Calculated properties

hydroxylated m-HfO2(-111) with 2.3 terminal and 2.3 bridging OH groups per nm², band of the symmetric Al-C stretch of CH2 bonded to Al and C (mixed with the Hf-O stretch of OH bonded to Al and Hf; one mode per cell) at the reacting site after the step O-H* + AlEt3 → O-AlEt2* + C2H6, cell area 1.3 nm²
functional: rev-vdW-DF2
remark: not checked against measurements; the product may have lower forms
infrared intensity (per cell, field normal to the surface): 0.0 km/mol

Si(111) with one Cl bonded to every outermost Si atom, etch step (*Si)2SiCl2 + Cl(g) → (*Si)SiCl3 + *Si• (Cl• breaking the Si-Si back bond; once the site has reacted with 1 Cl2), 1.15 nm² surface cell
functional: HSE06-D3(BJ)//r2SCAN+rVV10
remark: this method missed its lab check on barriers; an adsorbed atom starts beneath the surface; includes the strain of a crowded layer; semilocal DFT tends to lower or remove radicals' barriers; without the halogen atom's spin-orbit coupling
transition-state energy (relative to the separated reactants): 0.15 eV

C [Fd-3m, cubic], Y_C defect, charge 0, spin 1/2, about Cs symmetry, nucleus: C with 3 C at 1.46 to 1.50 Å and 1 Y at 1.94 Å, with the most spin, mean of 2 alike
functional: hybrid DFT (HSE06)
principal ¹³C hyperfine value (smallest in size): 10.0 MHz
principal ¹³C hyperfine value (middle in size): 10.1 MHz
principal ¹³C hyperfine value (largest in size): 134 MHz
core-polarization part of the isotropic ¹³C hyperfine coupling: -49.7 MHz

zinc-blende InP [F-43m], Li on In's site, charge -2
functional: PBEsol (partly with r2SCAN force constants) + T-matrix
remark: not checked against measurements; the defect's scattering is probably a little low; a charged defect's resonance can depend on the cell's size; the change in the bonds probably reaches beyond the atoms calculated
lowest resonant phonon-scattering frequency (sharp or broad, from the scattering phase shifts): 2.8 THz

6-layer MoS2 film with layer sequence AbA BcB AbA BcB CaC AbA (anion sites in capitals, lettered from the bottom), stacking sequence read from the bottom up, capital letters denote anions
functional: optB86b-vdW
remark: not checked against measurements; this method probably binds layers somewhat too strongly
interlayer binding energy (per interface): 25.23 meV/Å²

Pbcn-Hf0.5Zr0.5O2 containing 6.25 at.% La (cation basis) and 3.12 at.% Cl (anion basis), fully relaxed, single Hf15Zr15La2O62Cl2 SQS
functional: r2SCAN+rVV10
effective coordination number of Cl: 3.6
mean bond length of Cl: 2.637 Å
effective coordination number of O: 2.9
mean bond length of O: 2.106 Å

single In adatom on the Mg(0001) surface
functional: DFT-PBEsol
remark: the same calculation in r2SCAN+rVV10 missed its lab check on barriers
hopping diffusion barrier in the easiest direction: 0.006 eV

amorphous In-Zn oxide (In:Zn = 5:1), O atom (bonded to 2 In and 2 Zn; 3.44 Å from the defect) at an O vacancy holding one H (charge +1; as H on metal; the missing O was bonded to 2 In and 2 Zn; nearest metals Zn at 1.9 Å, In at 2.2 Å, In at 2.3 Å, Zn at 2.7 Å and In at 3.8 Å)
functional: HSE06 on r2SCAN geometries
remark: such values missed their lab check; a learned potential made the glass
quadrupole coupling C_Q of ¹⁷O: 2.85 MHz

[Ce(C7H5O2)(H2O)7]2+ cation in aqueous media, capped square antiprismatic, doublet, ligand bound by 2 carboxyl O; ligand, in any protonation state: benzoate
functional: ωB97M-V/SMD//B3LYP-D4 with no outer waters
HOMO energy: -9.023 eV
LUMO energy (may be a diffuse state): 0.240 eV
continuum solvation energy: -924.3 kJ/mol
dipole moment (about the center of mass): 22.78 D

amorphous InGaO_x (In/Ga = 1/2), In atom (bonded to 6 O; 2.46 Å from the defect) (the higher in coupling of 2 such) at interstitial H (charge +1; as a hydroxyl; nearest metals In at 2.5 Å, In at 2.5 Å, In at 2.7 Å, Ga at 2.7 Å and Ga at 2.7 Å)
functional: HSE06 on r2SCAN geometries
remark: such values missed their lab check, which had only other elements; a learned potential made the glass
quadrupole coupling C_Q of ¹¹⁵In: -95 MHz

α-cristobalite SiO2(101) slab with 4.9 single Si–OH groups per square nanometer of surface, reaction O-H* + SnMe(NMe2)3 → O-Sn(NMe2)3* + CH4 (first ligand exchange), 1.63 nm² supercell
functional: transition-state theory on RPBE//r2SCAN+rVV10
remark: r2SCAN+rVV10 missed its lab check on barriers; a barrierless path may exist
log10 of the rate constant of crossing the barrier in s⁻¹ (from the adsorbed state, 100 °C): -9.5
log10 of the rate constant of crossing the barrier in s⁻¹ (from the adsorbed state, 200 °C): -4.8
log10 of the rate constant of crossing the barrier in s⁻¹ (from the adsorbed state, 300 °C): -1.7
log10 of the rate constant of crossing the barrier in s⁻¹ (from the adsorbed state, 400 °C): 0.5

zinc blende Si0.5Ge0.5, Ir_Si defect, an ordered alloy, charge 0, spin 1/2, about C3v symmetry, nucleus: Si with 4 Ge at 2.40 Å, 7.78 Å from the atom with the most spin, mean of 3 alike
functional: DD-PBE0 on HSE06 geometries
remark: rough, as it's sensitive to the k-mesh; the isotropic part lacks core polarization
isotropic ²⁹Si hyperfine coupling a: -5.32 MHz
axial ²⁹Si hyperfine coupling b (A∥ = a + 2b): -1.40 MHz

F-43m InAs host with lead incorporated at 1.56% of the indium lattice positions (2.8×10²⁰ cm⁻³), periodic dopant array, charge state q = 0, cell fixed to the undoped r2SCAN+rVV10 lattice, no SOC
functional: TASK on r2SCAN geometries
remark: not checked against measurements; one dopant per cell can't show mixed charge states; dopant states pin the Fermi level, so the carrier count is an estimate
number of free electrons per dopant: 0.10

the reaction cyclo[CCHCHCHCHCH]* → cyclo[CCCHCHCHCH]* + H* on Ir(100)
functional: rev-vdW-DF2
remark: this method missed its lab check
activation barrier from the adsorbed reactant: 0.37 eV

HfZrO4 [Pc], Rh on Hf's site, polar orthorhombic phase, Hf and Zr in alternate (001) planes, charge +1, spin 1, about C1 symmetry, nucleus: Rh with 6 O at 1.80 to 2.07 Å, part of the defect and with the most spin
functional: r2SCAN on HSE06 geometries
net spin on the atom (in its Voronoi cell): 1.055 electrons

amorphous InGaO_x (In/Ga = 1/5), O atom (bonded to 3 Ga at 1.85 to 1.89 Å), defect-free, melt-quenched sample 6
functional: r2SCAN with semicore states
remark: such values missed their lab check; a learned potential made the glass
quadrupole coupling C_Q of ¹⁷O: 6.62 MHz